Simulation summary

According to LAK on r²SCAN geometries, a Ga atom (neighbours O at 1.84, 1.86 and 1.93 Å; H at 1.58 Å; nearest metal In at 2.90 Å; 1.58 Å from the defect) at an O vacancy with one H 6.0 Å away (charge -1; as H on metal; the missing O was bonded to 1 In and 2 Ga; the metals nearest to the vacant site are In at 2.0 Å, Zn at 2.3 Å, Ga at 2.5 Å, Ga at 3.0 Å and In at 3.1 Å) in amorphous oxide with a metal composition of In:Ga:Zn = 2:3:1 (remark: such values missed their lab check; a learned potential made the glass; it may ionize in a larger cell; metals trap two of the electrons, and in HSE06 such forms are almost never as stable as charge +1; the sign means little, as η is near 1) has a C_Q (e²qQ/h) of ⁷¹Ga of -20.8 MHz and a quadrupolar asymmetry of 0.91.
At the HSE level, Ti on Hf's site next to interstitial F in monoclinic HfO2 (P21/c) (charge -2, spin 1/2, about C1 symmetry, nucleus: Hf with 7 O at 2.01 to 2.32 Å, 3.72 Å from the atom with the most spin) (remark: hardly checked against measurements for such a metal; the isotropic part lacks core polarization) shows a ¹⁷⁷Hf isotropic hyperfine parameter a_iso of 8.45 MHz and a dipolar ¹⁷⁷Hf hyperfine coupling constant T (A∥ = a_iso + 2T) of 0.48 MHz.
At the r²SCAN ΔSCF on r²SCAN+rVV10 geometries level, an N atom (bonded to 2 C and Si) of intact adsorbed SiH(NMe2)3 on clean anatase-TiO2(101) slab (adsorption density 0.86 nm⁻²) (remark: not checked against measurements; at best metastable, as a reacted form is lower) shows a N 1s XPS chemical shift vs. gas-phase SiH[N(CH3)2]3 (N bonded to 2 C and Si) of 0.61 eV, an initial-state component of the N 1s chemical shift with respect to N with one Si and 2 C neighbours in tris(dimethylamino)silane vapour of 1.62 eV and a final-state contribution to the N 1s core-level shift vs. N bonded to 2 C and Si in gas-phase SiH(NMe2)3 of -1.01 eV.
According to HISS, interstitial O near the interface of amorphous HfO2 on amorphous InGaZnO4 (5.5 Å into the amorphous HfO2 from interface 2, bonded to 2 Hf + 1 O at charge +2, bonded to 3 Hf at charge -2) (remark: one site in one model; shallow levels aren't counted; the defect moves or rebonds away from this site) has an equilibrium charge state for E_F = E_VBM of a-InGaZnO4 of 2 e and a stable charge state with the Fermi level at the conduction band minimum of a-InGaZnO4 of -2 e.
According to r²SCAN, substitutional Mn on the Ga site at the Ga core of a Lomer dislocation in gallium arsenide (F-43m, No. 216) (Burgers vector 1/2⟨110⟩, line along ⟨110⟩, glide plane (001), core structure: 5/7 ring, one defect per 16.0 Å of line) (remark: this method missed its lab check in Si; may be much too strong, as the cell's other dislocations add to the shear; the crystal between the cell's cores is strongly sheared) has a defect–dislocation binding energy for q = 0, positive for attraction of 0.53 eV.
According to optB88-vdW//rev-vdW-DF2, conversion of surface-bound Ir(N,N′-dimethylacetamidinato)(CO)2 into Ir(CH3NC(CH3)NCH2)(CO)2* and an adsorbed H atom on a (111) iridium surface with 15.5 coadsorbed Zn atoms per nm² (1.61 nm² cell, Me-amd: N,N'-dimethylacetamidinate) (remark: the same calculation in rev-vdW-DF2 missed its lab check on clean surfaces' barriers) has an activation energy from the adsorbed reactant of 1.62 eV, a transition-state energy referenced to the vapour-phase reactant of 0.20 eV and a ΔE_a,app (covered − clean), with gas-phase reference states of 3.05 eV.
At the PBEsol on HSE06 geometries level, a nearest-neighbor Ga(Si)–Cr(i) pair in silicon (charge +1, spin 2, about Cs symmetry, nucleus: Cr with 1 Ga at 2.46 Å and 9 Si at 2.52 to 2.82 Å, part of the defect and with the most spin) shows a local spin population from Voronoi analysis of 3.032 electrons.
At the HSE06 on r²SCAN geometries level, a Zn atom (bonded to 4 O; 2.60 Å from the defect) at an O vacancy (charge 0; the missing O was bonded to 1 Ga and 3 Zn; nearest metals Zn at 1.2 Å, Ga at 1.9 Å, Zn at 2.3 Å, Zn at 2.6 Å and Zn at 3.6 Å) in amorphous oxide with a metal composition of In:Ga:Zn = 2:1:2 (remark: such values missed their lab check; a learned potential made the glass) shows a ⁶⁷Zn quadrupolar coupling constant C_Q of -33.3 MHz.
According to RPBE//rev-vdW-DF2, hydrogen atom transfer from adsorbed 1,3-cyclohexadiene to the Pt(111) surface to leave the adsorbed CH2CHCHCHCHCH ring (chd: 1,3-cyclohexadiene) (remark: not checked against measurements) has a ΔE_rxn (species adsorbed separately) of -0.14 eV.
At the PBEsol ΔSCF on r²SCAN+rVV10 geometries level, an F atom (in CHF2; bonded to C; accepting an H bond from O; one of 2 alike) of reacted CF2 (turned into CHF2 (with H from the slab, on O)) on TiN(111) with a complete O monolayer at the would-be N positions and 1/3 ML of H bound to O (adsorption density 1.08 nm⁻²) (remark: not checked against measurements; an idealized termination; other products may be lower; the hole is probably overscreened in this small cell) shows a F 1s binding energy shift relative to F bonded to C in gas-phase CF2 (work function of the adsorbate-free surface added) of -4.10 eV.
According to r²SCAN molecular dynamics, one impact of a neutral 35 eV Ar atom on restructured form of amorphous Al2O3 with F (normal incidence at 0 K, aimed 0.1 Å off the highest Al, the path missing an F 1.3 Å above the top by 0.84 Å and a top-level Al by 0.10 Å, z measured downward from the host's highest atom, negative above it) (remark: one trajectory, not a mean; a learned potential made the glass) has a slab KE at t = 1 fs of 0.00 eV, a slab KE at t = 6 fs of 0.00 eV, a slab KE at t = 11 fs of 0.05 eV, a slab KE at t = 16.1 fs of 1.78 eV, a slab KE at t = 18.2 fs of 4.83 eV and a slab KE at t = 22.9 fs of 13.97 eV.
According to DD-PBE0 on r²SCAN geometries, an extra Rh atom in amorphous Y2Si2O7 (mean over cells' lowest sites) (remark: not checked against measurements; a learned potential made the glass) has a trap level E_t − E_v (+3/+2) of 2.37 eV, a trap level E_t − E_v (+2/+1) of 3.61 eV and a trap level E_t − E_v (+1/-1) of 4.75 eV.